First-principles data

| Formula | Symmetry | System | Theory | Average nearest-neighbor distance [Å] | Slab thickness between the outermost nuclei [Å] | Minimum distance between any two atoms [Å] |
|---|---|---|---|---|---|---|
| Hf₅In₃ | P4/mmm | (110) surface plane, t_film = 6.5 Å | DFT-r2SCAN | 3.040 | 4.661 | 2.995 |